Calculated properties

| formula | symmetry | case | functional | result |
|---|---|---|---|---|
| ordered Hf0.25Ti0.75N | R-3m, #166 | +2% uniaxial strain along [0001] | DFT-PBEsol | calculated band gap 0.00 eV |
| Ni2Co3Si10 | R-3m, #166 | -3% biaxial strain in the (11-20) plane | DFT-PBEsol | density of states within about 0.4 eV of the Fermi level 0.202 states/eV per atom |